BHCl2(ads) on W(110) by detailed balance with unit sticking on rev-vdW-DF2 (remark: this method missed its lab check on binding energies) => log10 of the rate constant for desorption in s⁻¹ at 200 °C -8.4, log10 of the rate constant for desorption in s⁻¹ at 300 °C -4.0, log10 of the rate constant for desorption in s⁻¹ at 400 °C -0.9
Pd2Al3 (P-3m1, trigonal), Pd–Al vacancy pair by PBEsol + transition-state theory with r2SCAN vibrations (remark: the same calculation in r2SCAN missed its lab check on diffusion in compounds; a lower path may exist; an unusually large prefactor, for which the harmonic approximation is untested) => log₁₀(Dd / cm² s⁻¹) of the defect itself at 300 °C, perpendicular to the c axis -11.1
Cl on O's site in amorphous In-Ga-Zn oxide (In:Ga:Zn = 4:2:3), at an O site originally bonded to In at 2.07 Å, In at 2.10 Å, In at 2.17 Å by DD-PBE0 (remark: a learned potential made the glass; not checked against measurements; one site in one model; the ion has left its site, so it's more like an interstitial near a neutral vacancy) => trap depth Ec − Et (+1/-1) -0.39 eV
monoclinic (P21/c) HfO2 with Al on 6.25% and Sc on 6.25% of cation sites and compensating vacancies on 3.12% of O sites, unstressed, disorder represented by a single Hf28Al2Sc2O62 quasirandom cell by r2SCAN+rVV10 (remark: not checked against measurements) => B_VRH 195 GPa, G_VRH 96 GPa
Cu-terminated θ-CuAl2(211) with a flat, clean surface, cut leaving the top layer 0.21 Å over a (Al) layer, smallest surface repeat unit by r2SCAN + Boltzmann transport (remark: this method missed its lab check on pure metals) => complement of the specularity parameter, 1 - p (0 for specular scattering) 0.863, (ρ_film − ρ0)·t/2 for a thick film with two identical surfaces, averaged over current directions 12.55 μΩ cm nm, thickness-normalised excess resistivity Δρ·d for one surface of a thick film, current in the [1-1-1] direction 12.52 μΩ cm nm, added resistivity times thickness per surface of a thick film (current perpendicular to [1-1-1]) 12.58 μΩ cm nm, degree of diffuse electron scattering 1 - p without relaxation (0 when purely specular) 0.821, resistivity increase due to surface scattering times film thickness, per surface, for thick films with specularity set to zero 14.54 μΩ cm nm
gas-phase dissociative electron attachment e⁻ + PMe2(OtBu) → PMe(OtBu) + CH3⁻ by PBE0-D3(BJ)//ωB97X-D3(BJ) (remark: not checked against measurements) => 0 K thermochemical threshold energy 3.02 eV
gas-phase dissociative electron attachment e⁻ + GaMe2(acac) → GaMe2 + acac⁻, acac: acetylacetonato by B2GP-PLYP-D3(BJ)//ωB97X-D3(BJ) (remark: not checked against measurements) => 0 K thermochemical threshold energy 2.05 eV
titanium trialuminide (Al3Ti) (I4/mmm, tetragonal), (211) surface, outer planes as cut: Al/Al/Al/Ti at depths of 0.0/0.4/0.8/1.3 Å, axes: 3.8 × 3.8 × 8.6 Å by optB88-vdW//rev-vdW-DF2 (remark: not checked against measurements) => γ_surf (at mid-range chemical potentials) 1.57 J m⁻²
a-SiO2 (4.1 F/nm²), etch step (*O)2SiF2 + CF3(g) → (*O)SiF2(CF3) + *O• (CF3• breaking the Si-O back bond, from the Si side), site with one Si having initial d(Si–F) = 1.56, 1.58 Å and d(Si–O) = 1.60, 1.61 Å, breaking the 1.61 Å bond, cell area 1.45 nm² by r2SCAN+rVV10 (remark: one patch of a glass that a learned potential made; one site of one small amorphous model; the surface is metastable, as it has a lower form; charges from the smooth valence density) => overall Bader (AIM) charge on the atoms of gas-phase origin at the TS geometry -0.65 e, Σq_Bader (gas-derived atoms, products adsorbed) -0.68 e
gas-phase reaction P(NEt2)3 + NH3 → P(NH2)(NEt2)2 + HNEt2 by transition-state theory on ωB97M(2)//PBE0-D3(BJ) (remark: not checked against measurements; the barrier from the reactants' complex may be much higher) => base-10 logarithm of the per-molecule reaction rate in s⁻¹ at 200 °C and p(co-reactant) = 100 Pa -22.3, base-10 logarithm of the per-molecule reaction rate in s⁻¹ at 300 °C and p(co-reactant) = 100 Pa -18.0, base-10 logarithm of the per-molecule reaction rate in s⁻¹ at 400 °C and p(co-reactant) = 100 Pa -15.0
gas-phase dissociation RhCp(C2Me2)(CO) → RhCp(CO) + MeC≡CMe, C2Me2: 2-butyne by PBE0-D3(BJ)//ωB97X-D3(BJ) (remark: not checked against measurements; a ground state's spin is unsure) => BDE(0 K) 1.94 eV
gas-phase ligand exchange via proton transfer NbF5 + HN(CH3)2 → Nb(N(CH3)2)F4 + HF by CCSD(T)//ωB97X-D3(BJ) (remark: the same calculation in ωB97M-V missed its lab check on transition metals' reaction enthalpies) => ΔH of reaction at 298 K 28.6 kJ/mol
Ge dangling bond (backed by two Si and one Ge) with added H near the interface of SiO2 on relaxed Si0.75Ge0.25(001), 1.4 angstroms inside the Si0.75Ge0.25 from interface 1 by HISS (remark: one site in one model; a lower structure may be missing; the same calculation in HSE06 missed its lab check) => energy required to remove the H atom to a free neutral atom at fixed defect charge 0 3.13 eV, binding energy relative to an isolated H atom (positive if bound) with the Fermi level at the valence band maximum of Si0.75Ge0.25 2.85 eV, BE w.r.t. free H atom (positive = bound, midgap EF in Si0.75Ge0.25) 3.13 eV, energy gain on capture of a neutral H atom from vacuum (Fermi level at the Si0.75Ge0.25 conduction-band minimum, positive if exothermic) 2.95 eV
a-InGaZnO4 (6.9 OH/nm²), reaction BuSH → SBu* + H* (by S-H scission; BuSH = butanethiol), lateral cell area: 1.16 nm² by ωB97M-V//r2SCAN+rVV10 (remark: not checked against measurements; one patch of a glass that a learned potential made; the slab has a lower form) => final-state energy with products adsorbed, relative to reactants at infinite separation -1.80 eV
gaseous Ir(OH), name: hydroxoiridium by ωB97M-V without VV10//ωB97X-D3(BJ) => μ_tot 2.07 D
amorphous indium zinc oxide with an atomic In:Zn ratio of 1:1, Zn atom (bonded to 4 O; 2.49 Å from the defect) at an O vacancy (charge +2; the missing O was bonded to 3 In and 1 Zn; nearest metals In at 2.1 Å, Zn at 2.5 Å, In at 2.6 Å, In at 2.6 Å and In at 3.5 Å) by r2SCAN meta-GGA (remark: not checked against measurements; a learned potential made the glass; includes a lasting rearrangement of the glass; without the cell's charged background, about 0.2 eV higher per unit of positive charge; with the core hole its sign may differ) => initial-state Zn 1s core-level shift (CLS) from the mean Zn binding energy in the defect-free film 0.18 eV, initial-state zinc 1s core-electron binding energy minus that of the same atom without the defect 0.16 eV
m-hafnia, complex of a substitutional N impurity at the O site and H in an interstitial position, oxygen site having 3 hafnium neighbours, mean distance 2.08 Å, excess of spin-up over spin-down worth 1 μB at charge +3 and 0 μB at charge +2, charge +3 relaxed to a metastable form by HSE06 hybrid DFT (remark: it has rearranged away from the named sites; one charge is never the lowest (negative U); the pair isn't bound at some charges; such values missed their lab check) => ħω_eff, charge state q = +3, along the +3/+2 configuration coordinate 36 meV, E_rel (q = +2, from the q = +3 geometry) 1.46 eV, S (q = +2, from the q = +3 geometry) 35, ħω_eff, charge state q = +2, along the +3/+2 configuration coordinate 37 meV, emission linewidth at 0 K for electron capture by the +3 charge state 0.62 eV
SiMe3(NEt2) adsorbed on bare Cu(111), molecular adsorbate, areal density 1.14 nm⁻² by vdW-DF2 (remark: the same calculation in r2SCAN+rVV10 missed its lab check) => adsorption energy, negative when adsorption is favourable -0.59 eV
electron-impact cracking of ReO(NH2) gas to ReO⁺ + NH2 + 2e⁻ by ωB97M-V//ωB97X-D3(BJ) (remark: not checked against measurements; a ground state's spin is unsure) => 0 K thermochemical threshold energy 12.83 eV
gaseous Bi(NMe2)2, name: bis(dimethylamido)bismuth by r2SCAN-D4//ωB97X-D3(BJ) (remark: not checked against measurements) => vertical ionization energy 6.35 eV, ionization energy (adiabatic) 6.06 eV, vertical electron affinity 0.78 eV, AEA 1.19 eV, vertical electron detachment energy of the anion 1.37 eV
gas-phase dissociative ionization e⁻ + AsH2(OtBu) → AsH2⁺ + OtBu + 2 e⁻ by ωB97M-V//ωB97X-D3(BJ) (remark: not checked against measurements) => 0 K thermochemical threshold energy 12.08 eV
a-InGaZnO (In:Ga:Zn = 3:1:1), In atom (bonded to 5 O; 3.61 Å from the defect) at an O vacancy holding one H (charge +1; as H on metal; the missing O was bonded to 2 In, 1 Ga and 1 Zn; nearest metals Ga at 1.9 Å, In at 2.4 Å, In at 2.5 Å, Zn at 2.6 Å and In at 3.4 Å) by LAK on r2SCAN geometries (remark: such values missed their lab check, which had only other elements; a learned potential made the glass) => indium-115 quadrupolar coupling C_Q 154 MHz
diamond(111), with one H on each top C atom, band of the bend of CH bonded to three C (mixed with the motion of the slab's own bonds; 10 modes per cell) at the reacting site before the step C-H* + MoO2Cl2 → C-MoO2Cl* + HCl, 0.9 nm² cell by DFT (PBEsol) => intensity-weighted harmonic frequency ΣI_iω_i/ΣI_i 1196 1/cm
the first intermediate in the aqueous cleavage of the Si-N bond of Si(NH2)2F-NHSiH3 (a cluster model of silicon nitride) by F⁻, 2 further explicit waters, etchant at 1 mol/L, associative path; at this point: adduct by ωB97M-V/SMD//B3LYP-D4 => Wiberg index of the scissile Si–N bond to the leaving group 0.70, IAO partial charge of the central Si 1.79 e, charge of the departing N atom in the intrinsic atomic orbital basis -1.19 e, Si-O WBO (newly formed bond) 0.45